First-principles data

When an In atom (bonded to 5 O; to 4 O without the defect; 2.70 Å from the defect) at interstitial H (charge -1; as a hydroxyl; nearest metals Zn at 2.4 Å, Zn at 2.4 Å, Zn at 2.5 Å, In at 2.7 Å and In at 3.0 Å) in amorphous In-Zn oxide (In:Zn = 1:1) is calculated with HSE06 on r²SCAN geometries (remark: such values missed their lab check, which had only other elements; a learned potential made the glass; it may ionize in a larger cell; metals trap two of the electrons, and in HSE06 such forms are almost never as stable as charge +1), the C_Q (e²qQ/h) of ¹¹⁵In is 157 MHz.
When an O atom (bonded to N) of intact adsorbed N2O on clean amorphous InGaZnO4 surface (adsorbate coverage of 0.86 per nm²) is calculated with r²SCAN+rVV10 (remark: one small patch, and a learned potential made the glass), the internuclear distance of the oxygen-nitrogen bond is 1.16 Å and the height above the topmost non-hydrogen atom of the adsorbate-free surface is 2.2 Å.
When gaseous GeMe3(OSiH3) (name: trimethyl(siloxy)germane) is calculated with binary-encounter-Bethe (BEB) theory on Hartree-Fock orbitals with an ωB97M-V threshold (remark: not checked against measurements), the maximum total electron-impact ionization cross section is 17.0 Å² and the electron energy at the ionization cross section maximum is 73 eV.
When the reaction HfCp2Cl2 → C10H9Cl2Hf* + H* (by C-H scission; HfCp2Cl2 = dichlorobis(cyclopentadienyl)hafnium) at a full inhibitor layer of butanethiol (bound by BuSH → C4H9S* + ½ H2; 5.7 per nm²) on clean Ru(0001) surface (1.57 nm² supercell) is calculated with r²SCAN+rVV10 (remark: not checked against measurements; a surface atom is drawn up, over an unknown barrier; from a constrained structure, not a true saddle; the inhibitors move aside, over an unknown barrier), the TS energy relative to separated reactants is 6.39 eV, the barrier height measured from the adsorbed state is 6.96 eV and the transition-state destabilization by the inhibitor (positive if raised), inhibited minus uninhibited surface at their respective best sites is 8.49 eV.
We ran HISS on interstitial H near the monoclinic ZrO2(001)/amorphous SiO2 interface (in m-ZrO2, 4.7 Å from interface 1, coordinated to 1 O for q = +1 and 3 Zr for q = -1) (remark: one site in one model; the same calculation in HSE06 missed its lab check) and found that its trap level Et(+1/-1) above EV of monoclinic ZrO2 is 4.64 eV.
We ran HSE06 + Boltzmann transport with a constant relaxation time on hexagonal Sc-Be compound ScBe5 (space group P6/mmm) (r²SCAN geometry) (remark: the same calculation in r2SCAN missed its lab check on Hall coefficients for a constant mean free path) and found that its initial slope dρ_H/dB of the ordinary Hall resistivity for B ∥ a at 295 K (negative if electron-like) is 2.29 ×10⁻¹⁰ m³/C, its low-field ordinary RH (295 K, H ∥ c) is 0.812 ×10⁻¹⁰ m³/C and its ordinary ⟨RH⟩ (295 K, B → 0, orientation average) is 1.80 ×10⁻¹⁰ m³/C.
When the reaction N-H* + MoO2Cl2 → N-MoO2Cl* + HCl at a full inhibitor layer of CF3C2H4SH (bound by CF3C2H4SH + NH2* → C3H4SF3* + NH3; 3.4 per nm²) on a-Si3N4 with 4.3 NH2/nm² and 4.3 NH/nm² (1.16 nm² supercell) is calculated with ωB97M-V//r²SCAN+rVV10 (remark: not checked against measurements; its edge-sharing tetrahedra may be unusually reactive; one patch of a glass that a learned potential made; the separated products may be too high; the slab has a lower form), the overall energy change of reaction from isolated reactants to isolated products is 0.86 eV.
We ran HSE06 on the (C_O–v_O) defect complex in monoclinic gallium oxide (charge-state-specific ground-state geometry) (remark: not checked against measurements) and found that its formation energy relative to the unstrained crystal at -1.5% hydrostatic volume strain, charge -2, Fermi energy at the valence band edge is 150 meV, its formation energy relative to the unstrained crystal at +1.5% hydrostatic volume strain, charge -2, Fermi energy at the valence band edge is -162 meV, its strain-induced shift in formation energy under -2% in-plane biaxial strain on (001), q = -2, EF = E_VBM is 208 meV, its strain-induced shift in formation energy under +2% in-plane biaxial strain on (001), q = -2, EF = E_VBM is -454 meV, its strain-induced shift in formation energy for charge state q = -2 with EF at the valence band maximum, uniaxial stress along [100], ε = -1% is 104 meV and its strain-induced shift in formation energy for charge state q = -2 with EF at the valence band maximum, uniaxial stress along [100], ε = +1% is -112 meV.
When the etch step *ReBr2 + *Br → ReBr3(g) (the Re is an adatom, and takes Br from the terrace) on Re(0001) at a terrace loading of 3.8 Br/nm² (1.05 nm² surface cell) is calculated with r²SCAN+rVV10 (remark: other bonds change too; the open-shell product is less sure), the ΔZPE of reaction with the products at infinite separation is -0.03 eV.
When SiCl4 adsorbed on dried amorphous SiO2, with strained, exposed Si and 1.4 free OH per nm² (coverage 0.69 per nm², intact) is calculated with RPA+rSE@PBEsol//r²SCAN+rVV10 (remark: not checked against measurements; one small patch, and a learned potential made the glass; the surface is metastable, as it has a lower form; at best metastable, as a reacted form is lower in r2SCAN+rVV10), the ΔE_ads (negative means binding) is -0.52 eV.
We ran ωB97M-V without VV10//ωB97X-D3(BJ) on gaseous SiMe2Br (name: bromodimethylsilicon) (remark: not checked against measurements) and found that its average static electronic dipole polarizability is 11.8 Å^3.
When the Au_In defect in ZB indium phosphide (-2 charge state, 1 × 10²⁰ defects per cm³, excluding phonon scattering by free carriers) is calculated with HSE06 (partly with r²SCAN force constants) + T-matrix and Boltzmann transport (remark: the same calculation in r2SCAN missed its lab check on dopants that give free carriers), the average mass-only phonon-defect scattering rate at 0.5 THz is 0.026 ns⁻¹, the average mass-only phonon-defect scattering rate at 1 THz is 0.75 ns⁻¹, the average mass-only phonon-defect scattering rate at 1.5 THz is 17 ns⁻¹, the average mass-only phonon-defect scattering rate at 2 THz is 29 ns⁻¹ and the average mass-only phonon-defect scattering rate at 3 THz is 14 ns⁻¹.
We ran rev-vdW-DF2 on H/NiSi(111) (Ni/Si termination, Si precoverage 10.4 nm⁻²) (surface cell area 1.16 nm²) (remark: this method missed its lab check on clean surfaces) and found that its ΔE_form, H2(g) reference is -0.68 eV and its weakening of adsorption relative to the clean surface (positive if weaker) is -0.07 eV.
When oxygen at the Σ19 (331)[1-10] symmetric tilt grain boundary in face-centered cubic copper (on a Cu site at a distance of 0.2 Å from the grain boundary plane, 1 solute atom per 1.11 nm² of boundary) is calculated with r2SCAN (remark: this method missed its lab check; the solute relaxes over 1 Å off that site), the solute trapping energy relative to an interstitial site in bulk Cu, negative if trapped is -0.50 eV.
We ran rev-vdW-DF2 on a 5-layer stack of MoS2 in AbA BcB AbA BcB AbA stacking (sites lettered from the bottom, anions in capitals) (remark: not checked against measurements) and found that its mean on-site electrostatic potential of layer 2 with respect to that of layer 1 (layers labeled from the bottom) is -51.2 mV, its mean on-site electrostatic potential of layer 3 with respect to that of layer 2 (layers labeled from the bottom) is 60.2 mV, its mean on-site electrostatic potential of layer 4 with respect to that of layer 3 (layers labeled from the bottom) is -60.2 mV and its mean on-site electrostatic potential of layer 5 with respect to that of layer 4 (layers labeled from the bottom) is 51.2 mV.
We ran rev-vdW-DF2 on the reaction Ti(CH3CH(CH3)O)* → Ti(CH3C(CH3)O)* + H* on Al-terminated γ-TiAl(110) (remark: this method puts whole depositions too far uphill) and found that its ΔE of reaction with adsorbates at infinite separation is -0.02 eV.
We ran HSE06 on the (P_Si–v_Si) defect complex in 4H-silicon carbide (4H polytype, charge -1, spin 1, on the hexagonal site of Si and the quasi-cubic site of Si, about Cs symmetry, nucleus: Si with 4 C at 1.83 to 1.90 Å, 1.83 Å from the atom with the most spin, mean of 2 alike) (remark: the isotropic part lacks core polarization) and found that its smallest-magnitude principal value of the ²⁹Si hyperfine tensor is 14.4 MHz, its ²⁹Si principal hyperfine coupling constant (intermediate in magnitude) is 14.8 MHz and its largest-magnitude principal value of the ²⁹Si hyperfine tensor is 15.4 MHz.
When a C atom (bonded to 3 H and C) of gaseous ethoxytrimethylsilane (SiMe3(OEt)) (isolated molecule) is calculated with HSE06 ΔSCF on r²SCAN+rVV10 geometries, the vacuum-referenced C 1s core-level binding energy calibrated against one experimental peak is 290.52 eV and the C 1s core-level shift with respect to C bound to 4 H atoms in gaseous CH4 is -0.32 eV.
When H3O⁺-assisted Si–O bond cleavage by HF in the low-k organosilicate cluster model Si(CH3)2F-OSiH3 in aqueous solution (adduct-free direct pathway, 1 M etchant as a preformed complex, 3 added explicit waters) is calculated with ωB97M-V/SMD//B3LYP-D4 (remark: this method missed its lab check; the change with temperature is unreliable; a lower path may exist), the free energy of activation ΔG_act (80 °C, max. rise from reactants or any prior minimum) is 98.0 kJ/mol and the common logarithm of the transition-state theory (TST) rate per bond per second with 1 molar pre-associated etchant at 80 °C is -1.6.
When a surface Ge atom (bonded to H and 3 Ge; level with the surface's top heavy atom; one of 12 alike) of H/Ge(110) (1 ML, one H on each top Ge) is calculated with r²SCAN on r²SCAN+rVV10 geometries, the ground-state q_Bader(Ge) is 0.30 e and the q_Bader(Ge) with the core hole (hole charge included) is 0.01 e.
When the reaction SiH2Cl2(g) → SiHCl2* + H* (dissociative adsorption) at two top atoms that surface each other across a trough (bare Si and bare Si) on H-terminated Si(110) except at the reaction site (1.25 nm² surface cell) is calculated with rev-vdW-DF2//r²SCAN+rVV10 (remark: r2SCAN+rVV10 missed its lab check on barriers; a barrierless path may exist), the ΔE‡ (from the adsorbed state) is -0.04 eV, the transition state energy with respect to the isolated reactants is -0.32 eV, the activation energy for the back reaction is 2.02 eV and the overall energy barrier (largest rise from any state to a later one) is 0.00 eV.
When substitutional N at the O site in a-InGaZnO with In:Ga:Zn = 1:3:2 (parent site O, CN = 3: Ga (1.87 Å), In (2.07 Å), In (2.07 Å)) is calculated with HISS (remark: a learned potential made the glass; not checked against measurements, and a related check on crystals missed; one site in one model), the (-/+) level's depth below the conduction band minimum is 1.72 eV and the (-/+) level relative to the valence band maximum is 2.03 eV.
We ran ωB97X-D3(BJ) on gaseous Hf(OB(OSiH3)2)(CH3O)2Cp and found that its permanent dipole moment is 3.90 D.
We ran HSE06 on r²SCAN geometries on an In atom (bonded to 6 O; 2.89 Å from the defect) at interstitial H (charge -1; as a hydroxyl; nearest metals Ga at 2.5 Å, Ga at 2.6 Å, In at 2.7 Å, In at 2.7 Å and In at 2.8 Å) in amorphous oxide with a metal composition of In:Ga:Zn = 2:1:1 (remark: such values missed their lab check, which had only other elements; a learned potential made the glass; metals trap two of the electrons, and in HSE06 such forms are almost never as stable as charge +1; includes a lasting rearrangement of the glass) and found that its C_Q (e²qQ/h) of ¹¹⁵In is 213 MHz.